compound & case & theory & remark & mean optical permittivity \\
\hline
monoclinic P21/c Hf₀.₇₅Zr₀.₂₅O₂ with 6.25% cation-site Gd doping and 1.56% of O sites vacant for charge compensation & fully relaxed Hf₂₃Zr₇Gd₂O₆₃ supercell, one special quasi-random structure & r²SCAN & not checked against measurements & 4.55 \\
polar o-Hf₀.₇₅Zr₀.₂₅O₂ with 6.25% of the cations replaced by Mg and 3.12% of the O sites left vacant as compensation & fully relaxed Hf₂₃Zr₇Mg₂O₆₂ supercell, one special quasi-random structure & LDA & not checked against measurements & 5.08 \\
tetragonal (P42/nmc) phase of ZrO₂ doped with Ho on 18.8% of cation sites, with 4.69% of the O sites vacant for charge compensation & fully relaxed Zr₂₆Ho₆O₆₁ supercell, one special quasi-random structure & GGA-PBEsol & not checked against measurements; the tetragonal cell is distorted, and is tetragonal only on average; nearer to cubic than to tetragonal & 5.32 \\
polar orthorhombic (Pca21) Hf0.5Zr0.5O2 with Al on 9.38% of the cation sites and V on 9.38% of the cation sites & stress-free, one quasi-random Hf13Zr13Al3V3O64 cell & r²SCAN+rVV10 & not checked against measurements & 5.07 \\
cation–anion codoped Pca2₁ Hf₀.₅Zr₀.₅O₂ (Al on 3.12% of cation sites, H on 1.56% of anion sites) & fully relaxed Zr₁₆Hf₁₅AlO₆₃H supercell, one special quasi-random structure & GGA-PBEsol & not checked against measurements & 5.31 \\
monoclinic (P21/c) Hf0.25Zr0.75O2 with Ti on 6.25% of the cation sites & stress-free, one quasi-random Zr23Hf7Ti2O64 cell & LDA & not checked against measurements & 5.36 \\
monoclinic P21/c Hf₀.₇₅Zr₀.₂₅O₂ with 12.5% cation-site Sc doping and 3.12% of O sites vacant for charge compensation & fully relaxed Hf₂₁Zr₇Sc₄O₆₂ supercell, one special quasi-random structure & LDA & not checked against measurements & 4.96 \\
tetragonal (P42/nmc) phase of HfO₂ doped with Ba on 6.25% of cation sites, with 3.12% of the O sites vacant for charge compensation & polar-phase (111) in-plane lattice, ε_∥ = 0%, this phase in its lowest-energy epitaxial orientation, single quasirandom Hf₃₀Ba₂O₆₂ supercell & r²SCAN+rVV10 & not checked against measurements; the tetragonal cell is distorted, and is tetragonal only on average & 4.67 \\
polar o-ZrO₂ with 12.5% of the cations replaced by Eu and 3.12% of the O sites left vacant as compensation & fully relaxed Zr₂₈Eu₄O₆₂ supercell, one special quasi-random structure & LDA & not checked against measurements; a more distorted form of the stress-free polar phase is lower & 5.31 \\
monoclinic (P21/c) Hf0.25Zr0.75O2 with Al on 6.25% of the cation sites and compensating vacancies on 1.56% of the O sites & stress-free, one quasi-random Zr23Hf7Al2O63 cell & r²SCAN & not checked against measurements & 4.66 \\
tetragonal (P42/nmc) HfO2 with Ho on 18.8% of the cation sites and compensating vacancies on 4.69% of the O sites & stress-free, one quasi-random Hf26Ho6O61 cell & r²SCAN+rVV10 & not checked against measurements; the tetragonal cell is distorted, and is tetragonal only on average; nearer to cubic than to tetragonal & 4.61 \\
m-Hf₀.₅Zr₀.₅O₂ (space group P21/c) with substitutional Sc at 6.25% of cation sites and Cl at 3.12% of anion sites & fully relaxed Hf₁₅Zr₁₅Sc₂O₆₂Cl₂ supercell, one special quasi-random structure & LDA & not checked against measurements & 5.23 \\
HfO₂ in the tetragonal P42/nmc phase with 6.25% strontium and 6.25% tungsten substitution on the cation sublattice & fully relaxed Hf₂₈Sr₂W₂O₆₄ supercell, one special quasi-random structure & GGA-PBEsol & not checked against measurements; the tetragonal cell is distorted, and is tetragonal only on average & 5.19 \\
tetragonal (P42/nmc) ZrO2 with Y on 3.12% of the cation sites and Cl on 1.56% of the anion sites & stress-free, one quasi-random Zr31YO63Cl cell & HSE & not checked against measurements; the tetragonal cell is distorted, and is tetragonal only on average; the cell is held, and may deform if free & 4.63 \\
cation-codoped polar orthorhombic HfO₂ containing Y (6.25% of cation sites) and Mo (3.12% of cation sites) & fully relaxed Hf₂₉Y₂MoO₆₄ supercell, one special quasi-random structure & HSE & not checked against measurements & 4.47 \\
monoclinic P21/c ZrO₂ co-doped with Y (6.25%) and W (3.12%) on the cation sublattice & fully relaxed Zr₂₉Y₂WO₆₄ supercell, one special quasi-random structure & r²SCAN & not checked against measurements & 4.86 \\
monoclinic P21/c ZrO₂ co-doped with Si (3.12%) and Sn (3.12%) on the cation sublattice & fully relaxed Zr₃₀SiSnO₆₄ supercell, one special quasi-random structure & LDA & not checked against measurements & 5.21 \\